compound, space group, case, measured, functional, remark, result
trigonal Cd1 Mg2 O4 Zn1, "P3m1, No. 156", "(11-20)-oriented surface, film thickness 8.2 Å", -, PBE0@PBE, -, theoretical minimum vertical band gap 3.894 eV
orthorhombic Li1 N3 Si2, "Cmc2_1, No. 36", "(110)-oriented surface, film thickness 9.1 Å", -, PBE+D3, doubtful: it includes the strain energy of another functional's geometry, surface energy per unit area 2.01 J/m^2
Mo6PtAl, Pm-3, "In substituting for Al, 1 in 4", -, DFT (PBEsol), -, lattice parameter along the a axis 4.952 Å; mean dopant–neighbour distance over the 12 closest atoms 2.808 Å; volume change per atom 0.993 %
γ-germanium(IV) nitride, -, "S on the N site (S_N), 1 out of 16", -, DFT (PBEsol), -, lattice parameter along the a axis 8.364 Å; mean dopant–neighbour distance over the 4 closest atoms 2.316 Å; volume change per atom 4.964 %
trigonal Br1 Cr1 Li1 P1, "P3m1, No. 156", "(11-20)-oriented surface, film thickness 7.0 Å", -, r2SCAN meta-GGA, doubtful: it includes the strain energy of another functional's geometry, surface energy per unit area 0.67 J/m^2
zinc-blende carborundum, -, "(110)-oriented surface, hydrogen-terminated film, 4.6 Å thick", "bulk SiC (3C, F-43m): band gap 2.2 eV (bulk)", DFT (PBEsol), -, theoretical Eg 2.58 eV
rhombohedral Ge3 N8 Zr3, "R3, No. 146", "neutral vacant N site (Va_N) (next to 1 Ge and 2 Zr), 28 atoms per supercell", -, DFT (PBE), -, total magnetization of the cell 1 μB; maximum site-projected spin moment 0.104 μB
monoclinic Hf1 Si4 W2 Zr1, "Pm, No. 6", -, -, PET-OMat-S (machine-learned potential), -, average volume per atom 15.8 A^3/atom
trigonal Al1 As3 Ga1 In1, "P3m1, No. 156", -, -, MACE-MPA-0+D3(BJ) (machine-learned potential), -, lowest Γ-point phonon frequency excluding acoustic modes (imaginary reported as negative) 44.51 1/cm
In3PAs2, I-4m2, under -1.5% of biaxial strain in the (001) plane, -, PBE+D3, -, theoretical energy gap between occupied and unoccupied states 0.000 eV
C49 zirconium disilicide, -, "(001)-oriented surface, film thickness 7.3 Å", ZrSi2 (Cmcm): work function 3.95 eV, DFT (PBEsol), -, E_vac − EF 4.33 eV
trigonal As2 Bi1 Ga2 In1, "P3m1, No. 156", "(11-20)-oriented surface, film thickness 4.3 Å", -, PET-OMAD-S (machine-learned potential), -, surface energy per unit area 0.34 J/m^2
cubic Lu1 Ni1 P1, "F-43m, No. 216", "(110)-oriented surface, film thickness 4.1 Å", -, HSE06 hybrid DFT, "doubtful: the step to a band edge, which was taken from another method's bands, may not hold here", VBM depth below vacuum 3.13 eV
tetragonal As1 Cu1 Si1 Zr1, "P4/nmm, No. 129", "(100)-oriented surface, film thickness 5.5 Å", -, DFT-LDA, -, E_vac − EF 4.58 eV
orthorhombic Ga1 S4 V1, "Cmcm, No. 63", "(110)-oriented surface, film thickness 11.3 Å", -, DFT (PBEsol), -, VBM depth below vacuum 4.53 eV
TaVP2O10, Cm, -, -, MS2, doubtful: it includes the strain energy of another functional's geometry, enthalpy of formation -2.42 eV atom⁻¹
TiMoN, P31m, -, -, DFT (PBE), -, lattice parameter along the a axis 5.140 Å; c 4.787 Å
Au1 Ni1 Sn1, -, "(001) film, roughly 12 angstroms thick", -, AM05, -, DOS near EF (about ±0.2 eV) 0.695 states/eV per atom
SiSn, P63mc, "(11-20) surface, 8.5 Å film, hydrogen-capped", -, r2SCAN meta-GGA, -, slab thickness between the outermost non-H nuclei 6.300 Å; shortest distance between non-H atoms 2.585 Å
rhombohedral La1 Rb1 S2, "R-3m, No. 166", -, -, optB88-vdW, -, enthalpy of formation -2.15 eV atom⁻¹
α-Ga2O3, R-3c, "(0001) surface, 6.7 Å film", "bulk Ga2O3 (α, corundum, R-3c): band gap 5.1 eV", HSE06@PBE, -, theoretical Eg 4.87 eV
rhombohedral Bi2 Ni1 Pt1 Y2, "R3m, No. 160", -, -, DFT (PBE), -, theoretical energy gap between occupied and unoccupied states 0.000 eV
trigonal aluminium antimonide, "P3m1, No. 156", "neutral Al-on-Sb antisite (Al_Sb), biaxial ε∥ = +0.8% on (0001), 36 atoms/cell", undoped AlSb (F-43m): band gap 1.62 eV (300 K), DFT-LDA, -, theoretical largest spacing between adjacent energy levels near the Fermi level 0.595 eV; theoretical energy gap between occupied and unoccupied states 0.000 eV
Ag2Ni3Sn2, Cm, "(010) surface, 6.0 Å film", -, r2SCAN meta-GGA, -, nearest-neighbor distance averaged over all atoms 2.508 Å; slab thickness between the outermost nuclei 4.243 Å; minimum interatomic distance 2.405 Å